- the fcc Cu(111) / about 10 Å of melt-quenched Ti3SiN4 / fcc Cu(111) junction, the lowest in energy of 3 small samples, listed from the bottom up, close-packed rows parallel, the two leads aligned: r2SCAN (remark: this method missed its lab check; a learned potential made the glass) W_sep,rigid at the weakest cut 1.95 J/m2, relaxed work of separation at the weakest rigid cut 1.36 J/m2, unrelaxed Wad, lower Cu/Ti3SiN4 2.66 J/m2, rigid work of separation between the Ti3SiN4 and the upper Cu 1.95 J/m2
- C54 TiSi2(001) / about 5 Å of melt-quenched TiN / C54 TiSi2(001) junction, mean of 3 small samples, listed from the bottom up, close-packed rows parallel, with a the shortest axis and c the longest: r2SCAN (remark: this method missed its lab check; a learned potential made the glass; the film has reacted with the leads; it has moments that may be an artifact) W_sep,rigid at the weakest cut 3.43 J/m2
- fcc Rh(111) – a-W2C – fcc Rh(111) junction, a-W2C melt-quenched and about 10 Å thick, the lowest in energy of 3 small samples, listed from the bottom up, close-packed rows parallel, the two leads aligned: r2SCAN (remark: this method missed its lab check; a learned potential made the glass; it has moments that may be an artifact) W_sep,rigid at the weakest cut 3.69 J/m2, relaxed work of separation at the weakest rigid cut 3.13 J/m2, unrelaxed Wad, lower Rh/W2C 5.50 J/m2, rigid work of separation between the W2C and the upper Rh 5.30 J/m2
- cubic Si (silicon) (Fd-3m), mode I cleavage on (211), a cut that shares one atomic plane's atoms between the two sides: r2SCAN (remark: not checked against measurements; this cut was chosen for its relaxed work, and a flat one may break fewer bonds) ideal work of separation W_sep to create two unrelaxed surfaces 4.21 J/m2, critical cleavage stress σc for rigid separation 25.6 GPa, opening displacement at peak traction 0.69 Å, rigid decohesion energy per bond crossing the cleavage plane 2.38 eV
- the bcc W(110) / about 10 Å of melt-quenched Ta3SiN2 / bcc W(110) junction, the lowest in energy of 3 small samples, listed from the bottom up, close-packed rows parallel: PBEsol (remark: the same calculation in r2SCAN missed its lab check; a learned potential made the glass) W_sep,rigid at the weakest cut 5.21 J/m2, relaxed work of separation at the weakest rigid cut 4.01 J/m2, unrelaxed Wad, lower W/Ta3SiN2 6.28 J/m2, rigid work of separation between the Ta3SiN2 and the upper W 5.96 J/m2